Calculated properties

CdI$_2$, $\mathrm{Al_{Cd}}$ in a sheet, doped with 14.3% aluminum, biaxially strained in-plane by +2.25%; GGA-PBEsol; ionization energy 4.43 eV
Hg$_3$S$_2$Te (P3m1, No. 156), (11-20) slab, 8.8 Å thin film; GGA-PBEsol; ionization energy 5.30 eV